Computed values

baddeleyite-type HfO$_2$, Co at the Hf position, spin-polarized, total moment 5 μB at charge state 0 and 4 μB at charge state -1 / r²SCAN (remark: the same atoms are lower as another defect; the spin is unsure; such values missed their lab check) / relaxation energy (charge 0, from the geometry of charge -1) 0.61 eV / Huang Rhys factor (charge 0, from the geometry of charge -1) 13 / effective phonon energy (charge 0, along the 0/-1 configuration coordinate) 34 meV / relaxation energy (charge -1, from the geometry of charge 0) 0.66 eV / Huang Rhys factor (charge -1, from the geometry of charge 0) 14 / effective phonon energy (charge -1, along the 0/-1 configuration coordinate) 35 meV